First-principles data

[HSE] tetragonal Nb-Ru compound Nb2Ru (I4/mcm, No. 140): formation enthalpy = -0.15 eV/atom
[AM05] orthorhombic Zr4CN3 (Cmmm, No. 65): atomic volume = 12.0 A^3/atom
[LAK] tetragonal Ti-Ni-Al compound TiNiAl2 (P4/mmm, No. 123): density of electronic states g(E) within roughly 0.2 eV on either side of the Fermi level = 0.448 states/eV per atom, mean Fermi speed = 4.188 10⁵ m/s
[HSE] tetragonal Y-Ru-Zn compound Y4RuZn3 (P4/mmm, No. 123): density of electronic states g(E) within roughly 0.2 eV on either side of the Fermi level = 0.592 states/eV per atom